formula  case  theory  remark  result
SiHF3(ads) on CoSi2(111) with Si termination  -  rev-vdW-DF2  this method missed its lab check  adsorption energy (negative if bound) -0.20 eV; formation energy (against HF(g), SiH4(g) and H2(g)) -4.11 eV
PEt3 adsorbed on α-cristobalite SiO2(101) with 4.9 single silanols per nm²  undissociated, 0.61 molecules/nm²  HSE06-D3//r2SCAN+rVV10  the same calculation in r2SCAN+rVV10 missed its lab check  adsorption energy (negative if bound) -0.96 eV
ZnMe2 adsorbed on hydroxylated β-Ga2O3(010), with 5.8 terminal OH and 5.8 bridging OH per nm²  undissociated, 0.73 molecules/nm²  HSE06-D3//r2SCAN+rVV10  not checked against measurements; at best metastable, as a reacted form is lower in r2SCAN+rVV10  adsorption energy (negative if bound) -0.74 eV
EtNH2 adsorbed on fluorinated α-Al2O3(0001), with 15.3 bridging F per nm²  coverage 0.73 per nm², intact  RPBE-D3//r2SCAN+rVV10  not checked against measurements  adsorption energy (negative if bound) -0.27 eV
O2 adsorbed on Rh(111) precovered with 6.0 O per nm²  1.01 nm² cell  rev-vdW-DF2  this method missed its lab check on clean surfaces  adsorption energy (negative if bound) -1.35 eV
acetone adsorbed on hydroxylated monoclinic HfO2(-111), with 2.3 terminal OH and 2.3 bridging OH per nm²  coverage 0.76 per nm², intact  RPBE-D3//r2SCAN+rVV10  not checked against measurements; a bond of the surface opens  adsorption energy (negative if bound) -0.83 eV
CH3CHO adsorbed on Ni/Si-terminated NiSi(111)  -  optB88-vdW//rev-vdW-DF2  the same calculation in rev-vdW-DF2 missed its lab check  adsorption energy (negative if bound) -2.07 eV; formation energy (against CH4(g), H2O(g) and H2(g)) 0.42 eV
atomic Br adsorbed on bare anatase TiO2(101)  at an adsorbate coverage of 0.86 per square nanometre  RPBE-D3//r2SCAN+rVV10  not checked against measurements  adsorption energy (negative if bound) -0.38 eV; adsorption energy (against half a free Br2 molecule) 0.73 eV
IrCl3 on Ir(111)  -  rev-vdW-DF2  this method missed its lab check  adsorption energy (negative if bound) -4.65 eV; formation energy (against Ir(s), HCl(g) and H2(g)) -1.35 eV
N2H4 adsorbed on bare Ru(0001)  coverage 0.99 per nm², intact  rev-vdW-DF2  the same calculation in r2SCAN+rVV10 missed its lab check  adsorption energy (negative if bound) -1.74 eV
SiH3(NiPr2)(ads) on surface-fluorinated monoclinic-phase ZrO2(-111) with 18.0 F per 100 Å²  undissociated, 0.75 molecules/nm²  r2SCAN+rVV10  not checked against measurements; the surface is metastable, as it has a lower form; a bond of the surface opens  adsorption energy (negative if bound) -0.88 eV
Br/Si(100)-p(2×2) (bare surface, buckled dimers)  at an adsorbate coverage of 0.85 per square nanometre  ωB97M-V//r2SCAN+rVV10  the same calculation in r2SCAN+rVV10 missed its lab check  adsorption energy (negative if bound) -3.30 eV; adsorption energy (against half a free Br2 molecule) -2.29 eV
SiMe3(OH) adsorbed on a free monolayer of MoS2  undissociated, 0.72 molecules/nm²  rev-vdW-DF2//r2SCAN+rVV10  not checked against measurements  adsorption energy (negative if bound) -0.36 eV
3-hexyne adsorbed on amorphous Si3N4 with 4.3 NH2 and 4.3 NH per nm²  undissociated, 0.86 molecules/nm²  rev-vdW-DF2//r2SCAN+rVV10  not checked against measurements; one small patch, and a learned potential made the glass; the surface is metastable, as it has a lower form; at best metastable, as a reacted form is lower in r2SCAN+rVV10  adsorption energy (negative if bound) -0.69 eV
surface fragment Al(Me-amd)Cl2 on the Al/Co-terminated (110) face of CoAl  Me-amd: N,N'-dimethylacetamidinate  RPBE//rev-vdW-DF2  the same calculation in rev-vdW-DF2 missed its lab check  adsorption energy (negative if bound) 0.03 eV; formation energy (against Al(s), CH4(g), NH3(g), HCl(g) and H2(g)) 2.03 eV
HBr adsorbed at the bare (100) facet of MgO  undissociated, 0.71 molecules/nm²  ωB97M-V//r2SCAN+rVV10  not checked against measurements; at best metastable, as a reacted form is lower in r2SCAN+rVV10  adsorption energy (negative if bound) -0.25 eV
CHF3 on AlN(0001) terminated by a 3:1 mix of NH2 and NH3 on the top Al atoms  undissociated, 1.00 molecules/nm²  r2SCAN+rVV10  not checked against measurements; the slab has an unscreened polarization field  adsorption energy (negative if bound) -0.27 eV
Ni(acac)2 adsorbed on Al/Ni-terminated NiAl(110)  acac: acetylacetonate  rev-vdW-DF2  this method missed its lab check  adsorption energy (negative if bound) -1.77 eV; formation energy (against Ni(s), CH4(g), H2O(g) and H2(g)) 9.38 eV
cyclo[CH2CH2CH2CH2CHCH] adsorbate on the Al-terminated (100) surface of RuAl  -  rev-vdW-DF2  this method missed its lab check  adsorption energy (negative if bound) -0.84 eV; formation energy (against CH4(g) and H2(g)) 4.38 eV
surface fragment Al(Me-amd)(C2H5)2 on the Al/Ir-terminated (110) face of IrAl  Me-amd: N,N'-dimethylacetamidinate  RPBE//rev-vdW-DF2  the same calculation in rev-vdW-DF2 missed its lab check  adsorption energy (negative if bound) -0.02 eV; formation energy (against Al(s), CH4(g), NH3(g) and H2(g)) 7.54 eV
SiH2I2 adsorbed on Si-terminated TaSi2(10-12)  -  r2SCAN+rVV10//rev-vdW-DF2  the same calculation in rev-vdW-DF2 missed its lab check; some starts fell apart, so it may be short-lived  adsorption energy (negative if bound) -1.15 eV; formation energy (against HI(g), SiH4(g) and H2(g)) -2.56 eV
GaEt3 adsorbed on TiN(111), with a full layer of O in the places of the next N  undissociated, 1.08 molecules/nm²  r2SCAN+rVV10  not checked against measurements; an idealized termination  adsorption energy (negative if bound) -0.79 eV
MoF6 on hydroxyl-covered rutile SnO2 (110) with μ1-OH and bridging OH densities of 4.7 and 4.7 nm⁻², respectively  undissociated, 0.78 molecules/nm²  r2SCAN+rVV10  not checked against measurements; depends on the slab's thickness  adsorption energy (negative if bound) -0.63 eV
Si(nPr)Cl3 adsorbed on W(110), with half a layer of O in threefold hollows (2×1)  coverage 0.88 per nm², intact  r2SCAN+rVV10  not checked against measurements; at best metastable, as a reacted form is lower in r2SCAN+rVV10  adsorption energy (negative if bound) -0.79 eV
CrO2Cl2 on clean Cu(111)  undissociated, 1.14 molecules/nm²  vdW-DF2  the same calculation in r2SCAN+rVV10 missed its lab check  adsorption energy (negative if bound) -1.69 eV
SiH2I2 adsorbed on Si-terminated C54-TiSi2(111)  -  r2SCAN+rVV10//rev-vdW-DF2  the same calculation in rev-vdW-DF2 missed its lab check; a pose with a barely broken bond is lower; some starts fell apart, so it may be short-lived  adsorption energy (negative if bound) -0.50 eV; formation energy (against HI(g), SiH4(g) and H2(g)) -1.91 eV
HBr* on Si-terminated t-MoSi2(112)  -  RPBE//rev-vdW-DF2  the same calculation in rev-vdW-DF2 missed its lab check  adsorption energy (negative if bound) 0.03 eV
I-precovered Mo(110) (5.3 I per nm²) with adsorbed MoBr4  A = 1.12 nm²  RPBE//rev-vdW-DF2  the same calculation in rev-vdW-DF2 missed its lab check on clean surfaces; the layer rearranges into a higher form than its reference, and a lower one may exist  adsorption energy (negative if bound) -0.43 eV
HfF4(ads) on bare monoclinic-phase WO3(001)  undissociated, 0.92 molecules/nm²  rev-vdW-DF2//r2SCAN+rVV10  not checked against measurements; partly dissociated, with a bond stretched by over 18%  adsorption energy (negative if bound) -1.35 eV